First-principles data

Calculations on hexagonal Rh₃Sn (P6₃/mmc, No. 194) with PBEsol+DMFT yield a calculated band gap of 0.00 eV.

With PBEsol, we obtain for the (10-10) surface of Ni5Si (P-62m) (14.7 Å film) a calculated band gap of 0.00 eV.